DFT results

1. SnSiO4 (F-43m, No. 216): RPBE volume 23 Å^3/atom